DFT results

## Ru₈La₃B₆ (space group Fmmm, no. 69)
DFT (r2SCAN) results
elastic constant C11: 323 GPa
elastic constant C12: 160 GPa
elastic constant C13: 118 GPa
elastic constant C22: 273 GPa
elastic constant C23: 153 GPa
elastic constant C33: 328 GPa

## C₈H₁₂Cd₂O₁₁ (space group P1̄, no. 2)
r2SCAN+rVV10 results
elastic constant C11: 76.1 GPa
elastic constant C12: 24.3 GPa
elastic constant C13: 25.0 GPa
elastic constant C22: 90.3 GPa
elastic constant C23: 32.6 GPa
elastic constant C33: 38.3 GPa

## La4N2Te3 (space group C2/m)
r2SCAN+rVV10 results
elastic constant C46: 4.8 GPa

## AlPt₄Ni₃ (space group I4/mmm, no. 139)
DFT (r2SCAN) results
elastic constant C11: 322 GPa
elastic constant C12: 173 GPa
elastic constant C13: 184 GPa
elastic constant C33: 277 GPa
elastic constant C44: 119 GPa
elastic constant C66: 123 GPa